formula & space group & system & functional & remark & result & experiment \\
\hline
Ti$_5$Co$_4$Cu & P4/mmm, No. 123 & - & DFT-r2SCAN & - & magnetic moment per atom 0.3 Bohr magnetons per atom & - \\
wurtzite aluminum arsenide(11-20) surface & - & 14.0 Å thick film & DFT-r2SCAN & - & theoretical energy band gap 1.8 eV & bulk AlAs (F-43m): band gap 2.16 eV (approximate) \\
Bi$_3$Se$_4$ & R-3m, No. 166 & - & r2SCAN+D3(BJ) & - & density of states within about 0.4 eV of the Fermi energy 0.355 states/eV per atom & - \\
ScHf2Cu9 & C2/m & Ag substituting for Cu (site 3 of 3), 1 in 27 & DFT-r2SCAN & - & ΔE$_{sub}$ 0.7 eV & - \\
NbV$_2$ & Fd-3m, No. 227 & - & MS-B86bl & - & density of states within about 0.4 eV of the Fermi energy 1.275 states/eV per atom & - \\
RhCo2Pt & I-4m2 & (100) surface, 7.4 Å film & DFT-PBEsol & - & work function φ 5.0 eV & - \\
Fe3Ge & Fm-3m & Ta substituting for Fe (next to 4 Fe and 4 Ge), 1 in 24 & rVV10 & - & density of states within about 0.4 eV of the Fermi energy 0.898 states/eV per atom; spin polarisation near the Fermi level -12.57 %; total magnetic moment per cell 42.31 μB; maximum local spin moment 2.518 μB & - \\
CdHg$_3$Se$_3$Te & R3m, No. 160 & Va$_\text{Se}^{×}$, 32 atoms per supercell, pure elements as reference & DFT (LDA) & doubtful: it includes the strain energy of another functional's geometry & formation energy E$_f$ 2.2 eV & - \\